Computed values

## TaV2Ga (P4/mmm)
r²SCAN results
E_f: -0.18 eV atom⁻¹

## V2W2BC3 (Cm)
vdW-DF-cx results
remark: doubtful: it includes the strain energy of another functional's geometry
E_f: -0.01 eV atom⁻¹

## Pb3TeSeBr2 (P-1)
r²SCAN results
E_f: -0.82 eV atom⁻¹

## Co2IrNi3GeSi5 (Pmm2)
MACE-MPA-0 (machine-learned potential) results
E_f: -0.38 eV atom⁻¹

## KSnFBr2 (P2_1/m), 2D sheet, 1L
SCAN results
remark: doubtful: it includes the strain energy of another functional's geometry
E_f: -1.84 eV atom⁻¹

## BaGeOsO6 (P312)
r²SCAN results
E_f: -1.85 eV atom⁻¹

## Mo4InGeC2 (P-6m2)
r²SCAN results
E_f: -0.08 eV atom⁻¹

## Hg2Zn3S4Se (Cm)
r2SCAN+D4 results
remark: doubtful: it includes the strain energy of another functional's geometry
E_f: -0.68 eV atom⁻¹